Relaxed structures from a DFT study of Ag substituting for Rh at the Σ5 (310)[001] symmetric tilt grain boundary in CsCl-type RhAl

They can include metastable forms and reference structures, such as a clean host or a free molecule. Learned potentials proposed many of the starting structures, and made any amorphous part.

A periodic cell (AgAl78Rh77), relaxed in r2SCAN with the first 24 atoms held:
156
Lattice="8.9356 0 0 0 9.419 0 0 0 25.4271" pbc="T T T"
Rh 0 4.357 0
Rh 2.979 4.357 0
Rh 5.957 4.357 0
Al 1.489 8.92 0
Al 4.468 8.92 0
Al 7.446 8.92 0
Rh 0 1.324 1.293
Rh 2.979 1.324 1.293
Rh 5.957 1.324 1.293
Al 1.489 6.071 1.302
Al 4.468 6.071 1.302
Al 7.446 6.071 1.302
Al 1.489 3.238 1.938
Al 4.468 3.238 1.938
Al 7.446 3.238 1.938
Al 1.489 3.238 23.49
Al 4.468 3.238 23.49
Al 7.446 3.238 23.49
Rh 0 1.324 24.134
Rh 2.979 1.324 24.134
Rh 5.957 1.324 24.134
Al 1.489 6.071 24.125
Al 4.468 6.071 24.125
Al 7.446 6.071 24.125
Rh 0 7.959 2.079
Rh 2.978 7.958 2.076
Rh 5.958 7.958 2.076
Al 1.489 0.441 3.053
Al 4.468 0.44 3.051
Al 7.446 0.44 3.053
Rh -0.001 5.097 3.056
Rh 2.978 5.099 3.057
Rh 5.957 5.099 3.057
Rh 0 2.343 4.021
Rh 2.977 2.344 4.016
Rh 5.958 2.344 4.016
Al 1.488 7.05 3.966
Al 4.467 7.05 3.965
Al 7.447 7.05 3.966
Al 1.488 4.191 4.946
Al 4.467 4.192 4.944
Al 7.446 4.191 4.946
Rh 2.977 8.923 4.949
Rh 5.957 8.922 4.949
Rh -0.001 8.924 4.957
Al 1.489 1.404 5.867
Al 4.467 1.407 5.856
Al 7.445 1.404 5.867
Rh -0.001 6.099 5.862
Rh 2.976 6.097 5.857
Rh 5.958 6.097 5.857
Rh 2.978 3.282 6.846
Rh 5.956 3.282 6.846
Al 1.487 7.978 6.832
Al 4.467 7.977 6.827
Al 7.447 7.978 6.833
Rh 8.935 3.284 6.856
Rh 2.987 0.462 7.742
Rh 5.946 0.462 7.742
Rh -0.001 0.459 7.757
Al 1.487 5.19 7.759
Al 4.467 5.185 7.753
Al 7.447 5.19 7.759
Al 1.488 2.333 8.742
Al 4.467 2.317 8.74
Al 7.447 2.333 8.742
Rh 2.978 7.037 8.685
Rh 5.955 7.037 8.685
Rh 8.934 7.06 8.731
Rh 2.988 4.262 9.639
Rh 5.946 4.262 9.639
Al 1.534 8.975 9.605
Al 7.4 8.975 9.605
Rh 8.935 4.296 9.652
Al 4.466 8.938 9.669
Rh 2.974 1.424 10.648
Rh 5.959 1.424 10.648
Rh 8.934 1.394 10.632
Al 1.56 6.074 10.727
Al 7.373 6.073 10.727
Al 4.467 6.16 10.775
Al 1.483 3.308 11.418
Al 4.466 3.324 11.423
Al 7.449 3.308 11.418
Rh 2.941 8.056 11.409
Rh 5.992 8.056 11.408
Ag 8.934 7.997 11.467
Al 4.469 0.486 12.723
Rh 0.001 5.034 12.687
Rh 2.978 5.06 12.708
Rh 5.958 5.058 12.709
Al 1.512 0.563 12.777
Al 7.425 0.564 12.776
Al 1.497 3.374 14.03
Al 4.471 3.371 14.031
Al 7.444 3.374 14.03
Rh 2.976 8.127 14.012
Rh 5.968 8.126 14.011
Rh 0.004 8.147 14.054
Al 1.484 6.201 14.639
Al 4.47 6.206 14.64
Al 7.456 6.201 14.639
Rh 0.004 1.501 14.817
Rh 2.986 1.485 14.815
Rh 5.957 1.485 14.814
Rh 0.002 4.342 15.779
Rh 2.981 4.342 15.782
Rh 5.959 4.342 15.782
Al 1.498 9.002 15.794
Al 4.471 8.99 15.779
Al 7.444 9.002 15.794
Al 1.493 2.389 16.699
Al 4.47 2.388 16.7
Al 7.447 2.388 16.699
Rh 0.003 7.083 16.746
Rh 2.981 7.088 16.739
Rh 5.96 7.088 16.739
Rh 0.002 0.505 17.682
Rh 2.982 0.505 17.68
Rh 5.957 0.505 17.68
Al 1.491 5.235 17.67
Al 4.47 5.236 17.67
Al 7.448 5.235 17.67
Rh 0.002 3.325 18.583
Rh 2.98 3.325 18.583
Rh 5.959 3.325 18.583
Al 1.491 8.016 18.593
Al 4.469 8.015 18.592
Al 7.448 8.016 18.593
Al 1.491 1.434 19.561
Al 4.469 1.435 19.561
Al 7.447 1.435 19.561
Rh 0.001 6.129 19.576
Rh 2.979 6.13 19.574
Rh 5.958 6.13 19.574
Al 1.49 4.219 20.484
Al 4.469 4.219 20.484
Al 7.447 4.219 20.484
Rh 0.001 8.948 20.477
Rh 2.979 8.948 20.477
Rh 5.958 8.948 20.476
Rh 0 2.363 21.411
Rh 2.979 2.363 21.41
Rh 5.957 2.363 21.41
Al 1.49 7.069 21.462
Al 4.468 7.069 21.462
Al 7.447 7.069 21.462
Al 1.49 0.454 22.372
Al 4.468 0.454 22.371
Al 7.446 0.454 22.371
Rh 0 5.111 22.373
Rh 2.979 5.112 22.373
Rh 5.957 5.112 22.372
Rh -0.001 7.966 23.353
Rh 2.978 7.966 23.353
Rh 5.956 7.966 23.352

A periodic cell (AgAl78Rh77), relaxed in r2SCAN with the first 24 atoms held:
156
Lattice="8.9356 0 0 0 9.419 0 0 0 25.4271" pbc="T T T"
Rh 0 4.357 0
Rh 2.979 4.357 0
Rh 5.957 4.357 0
Al 1.489 8.92 0
Al 4.468 8.92 0
Al 7.446 8.92 0
Rh 0 1.324 1.293
Rh 2.979 1.324 1.293
Rh 5.957 1.324 1.293
Al 1.489 6.071 1.302
Al 4.468 6.071 1.302
Al 7.446 6.071 1.302
Al 1.489 3.238 1.938
Al 4.468 3.238 1.938
Al 7.446 3.238 1.938
Al 1.489 3.238 23.49
Al 4.468 3.238 23.49
Al 7.446 3.238 23.49
Rh 0 1.324 24.134
Rh 2.979 1.324 24.134
Rh 5.957 1.324 24.134
Al 1.489 6.071 24.125
Al 4.468 6.071 24.125
Al 7.446 6.071 24.125
Rh 0 7.962 2.071
Rh 2.978 7.962 2.071
Rh 5.958 7.962 2.071
Al 1.489 0.447 3.049
Al 4.468 0.446 3.05
Al 7.447 0.447 3.049
Rh -0.001 5.105 3.052
Rh 2.978 5.104 3.051
Rh 5.957 5.104 3.051
Rh 0 2.35 4.005
Rh 2.979 2.352 4.012
Rh 5.956 2.352 4.012
Al 1.489 7.06 3.96
Al 4.468 7.061 3.959
Al 7.446 7.06 3.96
Al 1.488 4.202 4.936
Al 4.467 4.203 4.939
Al 7.446 4.202 4.936
Rh 0 8.937 4.945
Rh 2.977 8.937 4.942
Rh 5.958 8.938 4.942
Rh 0 6.114 5.845
Rh 2.978 6.113 5.843
Rh 5.956 6.113 5.843
Al 1.488 1.417 5.863
Al 4.467 1.417 5.864
Al 7.447 1.417 5.863
Rh -0.001 3.293 6.818
Rh 2.978 3.3 6.837
Rh 5.956 3.3 6.837
Al 1.49 8.004 6.82
Al 4.467 8.007 6.812
Al 7.444 8.004 6.82
Rh 2.977 0.481 7.745
Rh 5.958 0.481 7.745
Al 1.487 5.205 7.739
Al 4.467 5.211 7.741
Al 7.447 5.205 7.739
Rh -0.001 0.482 7.754
Al 1.483 2.358 8.732
Al 4.467 2.352 8.727
Al 7.452 2.358 8.732
Rh -0.001 7.069 8.663
Rh 2.985 7.072 8.664
Rh 5.949 7.072 8.664
Rh -0.001 4.304 9.617
Rh 2.985 4.31 9.628
Rh 5.949 4.31 9.628
Al 4.467 8.965 9.648
Al 1.485 8.985 9.654
Al 7.448 8.985 9.654
Rh 2.988 1.448 10.618
Rh 5.945 1.448 10.618
Al 1.528 6.203 10.642
Al 7.405 6.203 10.642
Rh 8.934 1.489 10.665
Al 4.467 6.174 10.771
Al 1.522 3.348 11.397
Al 7.41 3.347 11.397
Al 4.467 3.357 11.411
Rh 2.977 8.087 11.416
Rh 5.956 8.087 11.416
Rh 8.935 8.08 11.399
Al 1.484 0.486 12.715
Al 4.469 0.509 12.715
Al 7.454 0.487 12.715
Rh 2.939 5.062 12.717
Rh 5.997 5.061 12.718
Ag 0 5.417 12.717
Al 1.526 3.349 14.034
Al 7.415 3.349 14.034
Al 4.47 3.358 14.021
Rh 0.003 8.081 14.028
Rh 2.981 8.088 14.011
Rh 5.961 8.087 14.011
Al 4.47 6.176 14.659
Rh 2.992 1.448 14.812
Rh 5.95 1.448 14.812
Rh 0.003 1.49 14.765
Al 1.531 6.205 14.788
Al 7.409 6.205 14.789
Rh 0.002 4.305 15.813
Rh 2.987 4.311 15.801
Rh 5.952 4.311 15.801
Al 1.489 8.985 15.774
Al 4.471 8.965 15.779
Al 7.452 8.985 15.774
Al 1.485 2.359 16.697
Al 4.47 2.353 16.702
Al 7.454 2.359 16.697
Rh 0.003 7.071 16.766
Rh 2.988 7.073 16.765
Rh 5.953 7.074 16.765
Rh 0.002 0.483 17.674
Rh 2.979 0.482 17.683
Rh 5.96 0.482 17.683
Al 1.49 5.206 17.69
Al 4.47 5.212 17.687
Al 7.449 5.206 17.69
Rh 0.002 3.294 18.61
Rh 2.98 3.301 18.591
Rh 5.959 3.301 18.591
Al 1.493 8.004 18.608
Al 4.469 8.008 18.616
Al 7.447 8.004 18.608
Al 1.49 1.418 19.565
Al 4.469 1.418 19.564
Al 7.448 1.418 19.565
Rh 0.001 6.115 19.583
Rh 2.98 6.114 19.585
Rh 5.958 6.114 19.585
Al 1.49 4.202 20.492
Al 4.468 4.203 20.489
Al 7.447 4.202 20.492
Rh 0.001 8.937 20.483
Rh 2.978 8.937 20.486
Rh 5.959 8.937 20.486
Rh 0 2.35 21.422
Rh 2.979 2.352 21.415
Rh 5.957 2.352 21.415
Al 1.489 7.06 21.468
Al 4.468 7.06 21.469
Al 7.447 7.06 21.467
Al 1.489 0.448 22.378
Al 4.468 0.448 22.378
Al 7.447 0.448 22.378
Rh 0 5.106 22.376
Rh 2.979 5.104 22.377
Rh 5.957 5.104 22.377
Rh -0.001 7.962 23.355
Rh 2.978 7.962 23.356
Rh 5.957 7.962 23.356

A periodic cell (AgAl78Rh77), relaxed in r2SCAN with the first 24 atoms held:
156
Lattice="8.9356 0 0 0 9.419 0 0 0 25.4271" pbc="T T T"
Rh 0 4.357 0
Rh 2.979 4.357 0
Rh 5.957 4.357 0
Al 1.489 8.92 0
Al 4.468 8.92 0
Al 7.446 8.92 0
Rh 0 1.324 1.293
Rh 2.979 1.324 1.293
Rh 5.957 1.324 1.293
Al 1.489 6.071 1.302
Al 4.468 6.071 1.302
Al 7.446 6.071 1.302
Al 1.489 3.238 1.938
Al 4.468 3.238 1.938
Al 7.446 3.238 1.938
Al 1.489 3.238 23.49
Al 4.468 3.238 23.49
Al 7.446 3.238 23.49
Rh 0 1.324 24.134
Rh 2.979 1.324 24.134
Rh 5.957 1.324 24.134
Al 1.489 6.071 24.125
Al 4.468 6.071 24.125
Al 7.446 6.071 24.125
Rh 0 7.963 2.071
Rh 2.978 7.964 2.076
Rh 5.957 7.964 2.076
Al 1.489 0.451 3.054
Al 4.468 0.451 3.055
Al 7.446 0.451 3.054
Rh -0.001 5.109 3.055
Rh 2.977 5.109 3.053
Rh 5.957 5.109 3.054
Rh -0.001 2.359 4.021
Rh 2.977 2.357 4.014
Rh 5.957 2.357 4.014
Al 1.488 7.066 3.963
Al 4.467 7.067 3.965
Al 7.447 7.066 3.963
Al 1.488 4.213 4.942
Al 4.467 4.215 4.932
Al 7.447 4.213 4.942
Rh -0.001 8.942 4.95
Rh 2.977 8.945 4.955
Rh 5.957 8.945 4.955
Al 1.486 1.425 5.868
Al 4.467 1.427 5.866
Al 7.447 1.425 5.868
Rh -0.001 6.123 5.856
Rh 2.977 6.125 5.851
Rh 5.957 6.125 5.851
Rh 2.983 3.316 6.831
Rh 5.95 3.316 6.831
Al 1.488 8.012 6.832
Al 4.467 8.011 6.833
Al 7.446 8.012 6.832
Rh 8.935 3.315 6.854
Al 4.467 5.222 7.737
Rh 2.978 0.497 7.759
Rh 5.955 0.497 7.759
Rh 8.934 0.512 7.775
Al 1.484 5.226 7.757
Al 7.449 5.226 7.757
Al 1.519 2.398 8.708
Al 4.467 2.37 8.747
Al 7.414 2.399 8.707
Rh 2.985 7.07 8.686
Rh 5.948 7.07 8.686
Rh 8.934 7.085 8.683
Rh 2.989 4.335 9.629
Rh 5.945 4.335 9.629
Al 1.52 8.943 9.621
Al 7.413 8.942 9.621
Rh -0.001 4.324 9.668
Al 4.466 8.995 9.66
Rh 2.944 1.487 10.637
Rh 5.989 1.486 10.636
Ag 8.934 1.464 10.749
Al 1.484 6.201 10.791
Al 4.467 6.193 10.794
Al 7.449 6.201 10.792
Al 4.466 3.367 11.414
Al 1.576 3.456 11.426
Al 7.358 3.455 11.427
Rh 2.978 8.115 11.419
Rh 5.955 8.115 11.419
Rh 8.934 8.128 11.393
Al 4.468 0.493 12.729
Rh 0 5.02 12.742
Al 1.558 0.426 12.823
Al 7.379 0.427 12.822
Rh 2.99 5.098 12.761
Rh 5.946 5.097 12.761
Al 1.498 3.314 14.021
Al 4.47 3.33 14.023
Al 7.442 3.314 14.021
Rh 0.003 8.057 14.011
Rh 2.997 8.052 14.031
Rh 5.945 8.052 14.031
Al 4.47 6.146 14.71
Al 1.489 6.152 14.679
Al 7.45 6.152 14.679
Rh 0.003 1.425 14.792
Rh 2.991 1.432 14.821
Rh 5.951 1.432 14.822
Rh 0.002 4.283 15.782
Rh 2.978 4.283 15.792
Rh 5.961 4.283 15.793
Al 1.493 8.941 15.778
Al 4.47 8.945 15.796
Al 7.447 8.941 15.778
Al 1.49 2.336 16.697
Al 4.469 2.342 16.709
Al 7.449 2.336 16.697
Rh 0.002 7.043 16.746
Rh 2.979 7.042 16.757
Rh 5.96 7.042 16.757
Rh 0.001 0.464 17.671
Rh 2.978 0.462 17.683
Rh 5.96 0.462 17.683
Al 1.489 5.192 17.675
Al 4.469 5.191 17.679
Al 7.449 5.191 17.675
Rh 0.002 3.287 18.583
Rh 2.979 3.287 18.587
Rh 5.96 3.287 18.587
Al 1.49 7.983 18.601
Al 4.469 7.982 18.604
Al 7.449 7.983 18.601
Al 1.489 1.404 19.561
Al 4.468 1.404 19.563
Al 7.448 1.405 19.561
Rh 0.001 6.099 19.577
Rh 2.978 6.099 19.58
Rh 5.958 6.099 19.58
Al 1.489 4.193 20.487
Al 4.468 4.193 20.487
Al 7.447 4.193 20.487
Rh 0.001 8.925 20.477
Rh 2.979 8.924 20.481
Rh 5.958 8.924 20.481
Rh 0 2.344 21.41
Rh 2.978 2.344 21.411
Rh 5.957 2.344 21.411
Al 1.49 7.051 21.464
Al 4.468 7.051 21.464
Al 7.447 7.051 21.464
Al 1.49 0.443 22.376
Al 4.468 0.442 22.376
Al 7.446 0.443 22.375
Rh 0 5.099 22.374
Rh 2.978 5.099 22.375
Rh 5.957 5.099 22.375
Rh -0.001 7.96 23.352
Rh 2.978 7.959 23.353
Rh 5.957 7.959 23.353

A periodic cell (AgAl78Rh77), relaxed in r2SCAN with the first 24 atoms held:
156
Lattice="8.9356 0 0 0 9.419 0 0 0 25.4271" pbc="T T T"
Rh 0 4.357 0
Rh 2.979 4.357 0
Rh 5.957 4.357 0
Al 1.489 8.92 0
Al 4.468 8.92 0
Al 7.446 8.92 0
Rh 0 1.324 1.293
Rh 2.979 1.324 1.293
Rh 5.957 1.324 1.293
Al 1.489 6.071 1.302
Al 4.468 6.071 1.302
Al 7.446 6.071 1.302
Al 1.489 3.238 1.938
Al 4.468 3.238 1.938
Al 7.446 3.238 1.938
Al 1.489 3.238 23.49
Al 4.468 3.238 23.49
Al 7.446 3.238 23.49
Rh 0 1.324 24.134
Rh 2.979 1.324 24.134
Rh 5.957 1.324 24.134
Al 1.489 6.071 24.125
Al 4.468 6.071 24.125
Al 7.446 6.071 24.125
Rh 0 7.962 2.075
Rh 2.978 7.962 2.072
Rh 5.958 7.962 2.072
Al 1.489 0.445 3.054
Al 4.468 0.446 3.054
Al 7.446 0.445 3.054
Rh -0.001 5.107 3.057
Rh 2.978 5.104 3.053
Rh 5.956 5.104 3.054
Rh -0.001 2.349 4.003
Rh 2.979 2.351 4.017
Rh 5.956 2.351 4.017
Al 1.489 7.062 3.963
Al 4.467 7.066 3.955
Al 7.446 7.062 3.964
Al 1.487 4.199 4.938
Al 4.467 4.202 4.942
Al 7.447 4.199 4.939
Rh -0.001 8.935 4.956
Rh 2.978 8.935 4.952
Rh 5.957 8.935 4.952
Rh 2.988 6.118 5.843
Rh 5.947 6.118 5.843
Al 1.486 1.418 5.864
Al 4.467 1.414 5.867
Al 7.448 1.418 5.864
Rh -0.001 6.114 5.854
Rh 2.98 3.3 6.846
Rh 5.954 3.3 6.846
Rh 8.935 3.302 6.839
Al 1.486 7.999 6.842
Al 4.467 7.99 6.839
Al 7.448 7.999 6.842
Al 1.532 5.232 7.699
Al 7.402 5.232 7.699
Rh 2.984 0.471 7.751
Rh 5.95 0.471 7.751
Rh 8.934 0.488 7.756
Al 4.467 5.21 7.774
Al 1.522 2.318 8.723
Al 7.411 2.317 8.723
Al 4.467 2.374 8.749
Rh 8.935 7.05 8.698
Rh 2.975 7.064 8.704
Rh 5.958 7.064 8.704
Ag 8.934 4.344 9.624
Al 4.466 8.986 9.648
Rh 2.95 4.322 9.661
Rh 5.983 4.323 9.662
Al 1.486 8.974 9.659
Al 7.447 8.973 9.659
Rh 2.977 1.476 10.636
Rh 5.955 1.476 10.636
Rh 8.933 1.474 10.635
Al 4.466 6.186 10.795
Al 1.533 6.215 10.869
Al 7.401 6.215 10.87
Al 4.466 3.374 11.412
Rh 2.992 8.135 11.428
Rh 5.94 8.135 11.428
Rh 8.934 8.092 11.418
Al 1.512 3.334 11.477
Al 7.419 3.334 11.477
Al 1.48 0.504 12.726
Al 4.468 0.519 12.734
Al 7.456 0.505 12.726
Rh 0 5.092 12.799
Rh 2.979 5.072 12.755
Rh 5.956 5.072 12.755
Al 4.47 3.347 14.03
Rh 0.002 8.091 14.016
Rh 2.981 8.092 14.017
Rh 5.96 8.092 14.017
Al 1.479 3.36 14.059
Al 7.461 3.36 14.059
Al 1.492 6.182 14.691
Al 4.469 6.182 14.679
Al 7.446 6.182 14.691
Rh 0.003 1.453 14.812
Rh 2.98 1.457 14.804
Rh 5.961 1.457 14.804
Rh 0.002 4.307 15.826
Rh 2.984 4.31 15.798
Rh 5.955 4.31 15.798
Al 1.491 8.968 15.78
Al 4.47 8.969 15.778
Al 7.449 8.968 15.781
Al 1.49 2.356 16.705
Al 4.469 2.355 16.697
Al 7.448 2.356 16.705
Rh 0.002 7.068 16.753
Rh 2.981 7.066 16.752
Rh 5.959 7.066 16.752
Rh 0.001 0.48 17.682
Rh 2.98 0.481 17.68
Rh 5.958 0.481 17.68
Al 1.493 5.213 17.686
Al 4.469 5.214 17.681
Al 7.445 5.213 17.686
Rh 0.001 3.301 18.598
Rh 2.981 3.303 18.588
Rh 5.957 3.303 18.587
Al 1.491 8 18.601
Al 4.469 8 18.601
Al 7.447 8 18.601
Al 1.49 1.418 19.564
Al 4.468 1.418 19.562
Al 7.447 1.418 19.563
Rh 0.001 6.115 19.581
Rh 2.979 6.114 19.582
Rh 5.957 6.114 19.582
Al 1.49 4.203 20.489
Al 4.468 4.204 20.488
Al 7.447 4.203 20.489
Rh 0.001 8.936 20.482
Rh 2.979 8.936 20.481
Rh 5.958 8.936 20.481
Rh 0 2.352 21.416
Rh 2.979 2.352 21.413
Rh 5.957 2.352 21.412
Al 1.489 7.06 21.466
Al 4.468 7.061 21.466
Al 7.447 7.06 21.466
Al 1.489 0.448 22.375
Al 4.468 0.448 22.375
Al 7.447 0.448 22.375
Rh 0 5.106 22.375
Rh 2.979 5.104 22.376
Rh 5.957 5.104 22.376
Rh -0.001 7.962 23.355
Rh 2.978 7.962 23.355
Rh 5.956 7.962 23.355

A slab (AgAl78Rh77), relaxed in r2SCAN with the first 24 atoms held:
156
Lattice="8.9356 0 0 0 9.419 0 0 0 38.47" pbc="T T F"
Al 1.491 3.22 15.878
Al 4.47 3.22 15.878
Al 7.448 3.22 15.878
Rh 0.002 1.298 16.538
Rh 2.98 1.298 16.538
Rh 5.959 1.298 16.538
Al 1.491 6.065 16.52
Al 4.47 6.065 16.52
Al 7.448 6.065 16.52
Rh 0.002 4.334 17.822
Rh 2.98 4.334 17.822
Rh 5.959 4.334 17.822
Al 1.491 8.882 17.813
Al 4.47 8.882 17.813
Al 7.448 8.882 17.813
Rh 0.002 1.294 19.109
Rh 2.98 1.294 19.109
Rh 5.959 1.294 19.109
Al 1.491 6.041 19.126
Al 4.47 6.041 19.126
Al 7.448 6.041 19.126
Al 1.491 3.213 19.758
Al 4.47 3.213 19.758
Al 7.448 3.213 19.758
Al 1.491 3.23 6.499
Al 4.476 3.187 6.51
Al 7.443 3.187 6.51
Ag 1.492 6.214 6.924
Rh 0.009 1.402 7.337
Rh 2.974 1.402 7.337
Rh 5.959 1.373 7.341
Al 1.491 8.887 8.073
Al 4.458 8.896 8.105
Al 7.459 8.896 8.105
Rh 5.96 4.236 8.206
Rh 2.991 4.257 8.206
Rh 8.928 4.256 8.207
Al 1.491 2.378 9.12
Al 4.473 2.369 9.123
Al 7.445 2.368 9.123
Rh 2.982 7.102 9.133
Rh 5.958 7.118 9.131
Rh 8.934 7.101 9.132
Al 1.491 5.215 10.019
Al 4.477 5.231 9.993
Al 7.441 5.231 9.993
Rh 0.005 0.475 10.079
Rh 2.977 0.476 10.079
Rh 5.958 0.485 10.086
Al 1.491 7.982 10.946
Al 4.475 7.985 10.948
Al 7.442 7.985 10.948
Rh 0 3.306 11.007
Rh 2.983 3.306 11.007
Rh 5.959 3.309 11.014
Al 1.491 1.41 11.937
Al 4.467 1.409 11.938
Al 7.45 1.409 11.938
Rh 0 6.099 11.978
Rh 2.982 6.099 11.979
Rh 5.959 6.097 11.983
Al 1.491 4.202 12.874
Al 4.47 4.202 12.875
Al 7.448 4.202 12.875
Rh 0.002 8.922 12.861
Rh 2.98 8.923 12.861
Rh 5.959 8.923 12.862
Rh 0.002 2.343 13.818
Rh 2.979 2.343 13.818
Rh 5.958 2.342 13.82
Al 1.491 7.048 13.836
Al 4.469 7.049 13.837
Al 7.448 7.049 13.837
Al 1.491 0.436 14.751
Al 4.469 0.437 14.752
Al 7.449 0.437 14.752
Rh 0.001 5.091 14.781
Rh 2.98 5.091 14.781
Rh 5.959 5.09 14.784
Rh 0.002 7.951 15.737
Rh 2.98 7.951 15.737
Rh 5.959 7.951 15.737
Rh 0.001 7.934 19.902
Rh 2.98 7.934 19.904
Rh 5.958 7.935 19.904
Al 1.491 0.421 20.873
Al 4.469 0.422 20.873
Al 7.448 0.421 20.873
Rh 0.001 5.077 20.884
Rh 2.98 5.079 20.887
Rh 5.958 5.08 20.887
Rh 0.001 2.323 21.84
Rh 2.979 2.323 21.838
Rh 5.959 2.323 21.839
Al 1.49 7.028 21.794
Al 4.469 7.028 21.796
Al 7.448 7.028 21.795
Al 1.49 4.176 22.771
Al 4.469 4.176 22.773
Al 7.448 4.176 22.771
Rh 0.002 8.91 22.784
Rh 2.98 8.91 22.781
Rh 5.96 8.91 22.781
Al 1.49 1.391 23.69
Al 4.469 1.391 23.689
Al 7.449 1.391 23.69
Rh 0.002 6.083 23.697
Rh 2.979 6.086 23.7
Rh 5.96 6.086 23.7
Al 1.49 7.977 24.648
Al 4.47 7.978 24.648
Al 7.45 7.977 24.648
Rh 0.002 3.262 24.669
Rh 2.978 3.263 24.663
Rh 5.962 3.263 24.663
Rh 0.002 0.46 25.609
Rh 2.976 0.461 25.593
Rh 5.963 0.461 25.593
Al 1.489 5.152 25.599
Al 4.47 5.154 25.596
Al 7.45 5.152 25.599
Rh 0.001 7.05 26.531
Rh 2.975 7.05 26.521
Rh 5.963 7.05 26.52
Al 1.484 2.331 26.583
Al 4.469 2.337 26.56
Al 7.455 2.331 26.583
Rh 0.002 4.204 27.474
Rh 2.977 4.205 27.452
Rh 5.962 4.205 27.452
Al 1.482 8.971 27.483
Al 4.47 8.974 27.46
Al 7.457 8.971 27.482
Al 1.484 6.106 28.415
Al 4.469 6.091 28.398
Al 7.455 6.106 28.415
Rh 2.987 1.452 28.491
Rh 5.953 1.452 28.491
Rh 0.002 1.452 28.575
Rh 2.986 8.015 29.264
Rh 5.953 8.014 29.264
Rh 0.002 8.068 29.369
Al 1.486 3.341 29.504
Al 4.469 3.323 29.479
Al 7.453 3.341 29.504
Rh 2.985 5.214 30.189
Rh 5.953 5.214 30.189
Rh 0.001 5.266 30.225
Al 1.56 0.399 30.313
Al 4.47 0.418 30.315
Al 7.379 0.399 30.312
Al 4.47 6.947 31.197
Al 1.532 6.981 31.174
Al 7.407 6.98 31.174
Rh 2.993 8.767 31.977
Rh 5.947 8.767 31.977
